CaSc2In9 (P4/mmm), neutral H interstitial, 24-atom cell, from the pure elements
functional: PET-OMat-S (machine-learned potential)
defect formation enthalpy ΔHf: 0.36 eV

In₂GaSe₃ (C2/m, monoclinic), neutral Ga antisite on the In site (Ga_In) (next to 1 In and 3 Se), 36-atom supercell, elemental reference states
functional: LDA
remark: doubtful: it includes the strain energy of another functional's geometry
defect formation enthalpy ΔHf: 0.00 eV

Co₄InSe₈ (F4̄3m, cubic), neutral Co monovacancy (V_Co), 26-atom supercell, elemental reference states
functional: r2SCAN+rVV10
defect formation enthalpy ΔHf: 2.49 eV

Zn₃Ga₂Se₆ (R3, rhombohedral), neutral Zn monovacancy (V_Zn), 44-atom supercell, elemental reference states
functional: HSE06
remark: doubtful: it includes the strain energy of another functional's geometry
defect formation enthalpy ΔHf: 2.97 eV

InAl7P6As2 (Cm), neutral In-on-Al antisite (site 2 of 7), 32-atom cell, from the pure elements
functional: PBEsol
defect formation enthalpy ΔHf: 0.72 eV

RuIrO₄ (I4₁md, tetragonal), neutral H in an interstitial position (Hᵢ), 24-atom supercell, elemental reference states
functional: OFR2
remark: doubtful: it includes the strain energy of another functional's geometry
defect formation enthalpy ΔHf: 0.12 eV

Ag10In3SnSb2 (Pm), neutral In-on-Ag antisite (site 3 of 10), 32-atom cell, from the pure elements
functional: HSE06
remark: doubtful: it includes the strain energy of another functional's geometry
defect formation enthalpy ΔHf: 0.38 eV

Ti₂V₂C₃N (R3̄m, rhombohedral), neutral vanadium monovacancy (v_V), 32-atom supercell, elemental reference states
functional: HSE06
remark: doubtful: it includes the strain energy of another functional's geometry
defect formation enthalpy ΔHf: 5.48 eV

Mg3YPd4 (P4/mmm), neutral Pd vacancy, 32-atom cell, from the pure elements
functional: mBEEF
remark: doubtful: it includes the strain energy of another functional's geometry
defect formation enthalpy ΔHf: 1.71 eV

HfSnS2Te2 (Imma), neutral S-on-Sn antisite, 24-atom cell, from the pure elements
functional: PBEsol
defect formation enthalpy ΔHf: 1.96 eV

Ta₃Mo (Pmma, orthorhombic), neutral Ta monovacancy (V_Ta) (site 1 of 3), supercell of 32 atoms, under molybdenum-rich conditions
functional: r2SCAN+SOC
remark: doubtful: it includes the strain energy of another functional's geometry
defect formation enthalpy ΔHf: 4.56 eV

AuCu5Sn4 (P1), neutral Cu interstitial, 30-atom cell, from the pure elements
functional: r2SCAN
defect formation enthalpy ΔHf: 0.12 eV

ScRhGa₅ (P4/mmm, tetragonal), neutral Rh monovacancy (V_Rh), 28-atom supercell, elemental reference states
functional: HSE06
remark: doubtful: it includes the strain energy of another functional's geometry
defect formation enthalpy ΔHf: 2.75 eV

ZrGaAl₂ (I4/mmm, tetragonal), neutral Al antisite on the Zr site (Al_Zr), 36-atom supercell, elemental reference states
functional: PBEsol+SOC
defect formation enthalpy ΔHf: 2.87 eV

Bi₃SbSTe₅ (Cm, monoclinic), neutral Bi antisite on the Te site (Bi_Te) (site 2 of 5), 30-atom supercell, elemental reference states
functional: LDA
defect formation enthalpy ΔHf: 1.07 eV

TaMo3Se6Te2 (Cm), neutral Te-on-Mo antisite (site 1 of 3), 24-atom cell, from the pure elements
functional: rev-vdW-DF2
remark: doubtful: it includes the strain energy of another functional's geometry
defect formation enthalpy ΔHf: 4.17 eV

CoPdGe₄ (R3̄m, rhombohedral), neutral Pd antisite on the Co site (Pd_Co), 24-atom supercell, elemental reference states
functional: r2SCAN
defect formation enthalpy ΔHf: 0.01 eV

LiYbW₂O₈ (P2/c, monoclinic), neutral W monovacancy (V_W), 48-atom supercell, elemental reference states
functional: r2SCAN
remark: doubtful: it includes the strain energy of another functional's geometry
defect formation enthalpy ΔHf: 13.89 eV

ZrPtSe₂Te₂ (P3m1, trigonal), neutral Zr antisite on the Pt site (Zr_Pt) (next to 3 Se and 3 Te), 36-atom supercell, elemental reference states
functional: MACE-MPA-0 (machine-learned potential)
remark: doubtful: it includes the strain energy of another functional's geometry
defect formation enthalpy ΔHf: -1.12 eV

Sr₂Zn₃Ga₄Si (P4̄m2, tetragonal), neutral Si self-interstitial (Siᵢ), 30-atom supercell, elemental reference states
functional: optB88-vdW
remark: doubtful: it includes the strain energy of another functional's geometry
defect formation enthalpy ΔHf: 2.77 eV

Pd₂Ag₅ (P1̄, triclinic), neutral Ag monovacancy (V_Ag) (next to 8 Ag and 4 Pd), supercell of 28 atoms, under silver-rich conditions
functional: BEEF-vdW
remark: doubtful: it includes the strain energy of another functional's geometry
defect formation enthalpy ΔHf: 0.74 eV

ordered HfTa₀.₅Nb₁.₅C₃ (P3̄m1, trigonal), neutral C monovacancy (V_C) (next to 3 Hf and 3 Nb), 48-atom supercell, elemental reference states
functional: r2SCAN
remark: doubtful
defect formation enthalpy ΔHf: 1.12 eV

SrLaCu₂As₂ (P3̄m1, trigonal), neutral Sr antisite on the La site (Sr_La), 24-atom supercell, elemental reference states
functional: r2SCAN+SOC
remark: doubtful: it includes the strain energy of another functional's geometry
defect formation enthalpy ΔHf: 0.64 eV

MgLa2Au3Ga4 (P-4m2), neutral C interstitial, 30-atom cell, from the pure elements
functional: BEEF-vdW
remark: doubtful: it includes the strain energy of another functional's geometry
defect formation enthalpy ΔHf: 1.77 eV

Mg3Y3CuZnAl (P-6), neutral Al-on-Mg antisite, 27-atom cell, from the pure elements
functional: r2SCAN
defect formation enthalpy ΔHf: -0.61 eV

Sr₂Pt₃NiAl₄ (P4̄m2, tetragonal), neutral Al antisite on the Sr site (Al_Sr), 30-atom supercell, elemental reference states
functional: HSE06
remark: doubtful: it includes the strain energy of another functional's geometry
defect formation enthalpy ΔHf: 2.09 eV

TaNb₃W₂C₃ (P3m1, trigonal), neutral W monovacancy (V_W) (site 2 of 2), 36-atom supercell, elemental reference states
functional: r2SCAN
defect formation enthalpy ΔHf: 3.52 eV

TiNbMo₂Al₁₂ (I4/mmm, tetragonal), neutral Nb antisite on the Al site (Nb_Al) (next to 8 Al and 4 Mo), 32-atom supercell, elemental reference states
functional: PET-OMat-S (machine-learned potential)
defect formation enthalpy ΔHf: 0.43 eV

Sr₂PdPt₃Sb₄ (P4̄m2, tetragonal), neutral Sb antisite on the Sr site (Sb_Sr), 30-atom supercell, elemental reference states
functional: r2SCAN
defect formation enthalpy ΔHf: 3.07 eV

TaNbIn (I4mm, tetragonal), neutral Ta monovacancy (V_Ta), 27-atom supercell, elemental reference states
functional: PBEsol
defect formation enthalpy ΔHf: 2.07 eV

Pt₅Sn (Cmmm, orthorhombic), neutral Sn monovacancy (V_Sn), supercell of 36 atoms, under tin-rich conditions
functional: r2SCAN+SOC
remark: doubtful: it includes the strain energy of another functional's geometry
defect formation enthalpy ΔHf: 2.10 eV

MgCu8In3 (P3m1), neutral In vacancy (next to 12 Cu, 3 In and 1 Mg), 36-atom cell, from the pure elements
functional: HSE06
remark: doubtful: it includes the strain energy of another functional's geometry
defect formation enthalpy ΔHf: 1.41 eV